Calculated properties

A sheet of InGaSe2 in P63mc (4 layers) was studied in LDA+SOC (remark: doubtful), where its IP equals 5.8 eV.

Within MS2, a (010) film of GaAl2As3 (about 12 Å thick ({110} on the underlying cubic axes), with P for the outermost As) is found to have an IP of 5.5 eV.

Within r²SCAN+D3(BJ)-ATM, an atomically thin sheet of Hf2Se6Zr in C2/m, #12 (3 layers) is found to have an IP of 5.8 eV.

a (1 1 0)-oriented NNbO surface in I4_1md, #109 (5.6 Å film) was studied in DFT (PBE), where its IP equals 6.4 eV.

A (11-20) slab of In2PSb (about 9 Å thick ({110} on the underlying cubic axes)) was studied in DFT (PBEsol), where its IP equals 4.9 eV.

Within DFT (PBEsol), a (1 0 0)-oriented GeLi2PbS4 surface in I-42m, #121 (6.5 Å film) is found to have an IP of 6.4 eV.

Within MS2, an atomically thin sheet of BiSbSeTe2 in P2/m, #10 (1 layer) is found to have an IP of 5.2 eV.

The (0 0 1) facet of clausthalite (PbSe) (9.2 Å film) was studied in HSE03, where its IP equals 4.6 eV.